DFT results

* Cs₂TlBiBr₆ (Fm-3m), -1.5% biaxial strain in the (001) plane: SevenNet-l3i5+D3(BJ) (machine-learned potential) volume 41 Å³ per atom
* Ta₄Nb₂N₃ (Cm): PET-OMat-S (machine-learned potential) volume 14 Å³ per atom